- AgAu (No. 164), neutral Ar at an interstitial site, 36-atom cell: r²SCAN largest shift of a host atom 0.477 Å
- Cr2HgO4 (No. 141), neutral H at an interstitial site, 28-atom cell: r²SCAN largest shift of a host atom 0.879 Å
- SnCs2Cl6 (No. 164), neutral interstitial Cs, 27-atom cell: HSE06 largest shift of a host atom 2.454 Å
- In2ZnIr (No. 194), neutral Ne at an interstitial site, 32-atom cell: r²SCAN largest shift of a host atom 0.288 Å
- Na5HCl4 (I4/mmm), neutral F interstitial, 30-atom cell: r²SCAN largest shift of a host atom 0.505 Å
- AlBNP (No. 26), neutral Al-site vacancy, 64-atom cell: r²SCAN largest shift of a host atom 0.225 Å
- HfSnO4 (P-421m), neutral H interstitial, 24-atom cell: r²SCAN largest shift of a host atom 0.333 Å
- ordered Sn0.25Ge0.5625Si0.1875 (No. 1), neutral interstitial Si, 32-atom cell: r²SCAN (remark: doubtful: a label or description may not fit the structure that was computed) largest shift of a host atom 2.524 Å